SrAu2Ga5 [No. 12] / DFT-r2SCAN / C_abs/V of a small sphere in water (400–700 nm): 11 μm²/μm³ / C_abs/V of a small sphere in water (700–1350 nm): 3.5 μm²/μm³
RbAgPuTeSe2 [No. 11] / r2SCAN+rVV10 / magnetization M: 0.71 μB per atom
Ta5Cu [No. 12] / DFT-r2SCAN / ε2 at 3 eV excluding the intraband (Drude) term: 16 / ε2 at 5 eV excluding the intraband (Drude) term: 14
C12H15Cl2O4P [P21] / r2SCAN+rVV10 / average Bader volume of C: 9.3 Å3 / average Bader volume of H: 6.4 Å3 / average Bader volume of P: 3.8 Å3 / average Bader volume of O: 16.1 Å3 / average Bader volume of Cl: 29.7 Å3
C11H17ClO2 [P-1] / DFT-HSE06 / calculated minimum direct band gap: 5.64 eV / calculated E_gap with SO coupling: 5.59 eV
Na2CeScCl8 [No. 10] / r2SCAN+U shifted to the HSE06 gap / refractive index at 589 nm in a direction 37° from the a axis: 1.63 / refractive index nb at 589 nm: 1.68 / n (λ = 589 nm, E at 40° to c): 1.71
Zr6CuBi2 [No. 189] / DFT-r2SCAN / density of states at the Fermi level with spin-orbit coupling: 0.76 per eV per atom
CuAs2Se [No. 156] / r2SCAN+rVV10 / formation energy per atom: -0.07 eV/atom
Co4NiIn5 [No. 123] / DFT-r2SCAN / modulus of rigidity (G): 61.9 GPa / E: 157 GPa / ν: 0.27 / ρ: 9.51 g/cm³ / incompressibility K: 114 GPa / universal elastic anisotropy index: 0.50
Ti6PdC4 [Cmcm] / DFT-r2SCAN / main component Vzz of the EFG tensor at Pd: -11.6 ×10²¹ V/m² / η of the EFG at Pd: 0.19 / size of the Pd NMR quadrupolar coupling CQ: 185 MHz / highest ν_NQR(Pd): 55.0 MHz
ThSnN [No. 129] / DFT-r2SCAN / density of states at the Fermi level with spin-orbit coupling: 0.26 per eV per atom
RbAg5Se3 [No. 125] / DFT-r2SCAN / lightness in the CIE L*a*b* color space: 61 / CIELAB a*: -1 / b*: -2 / C*ab: 2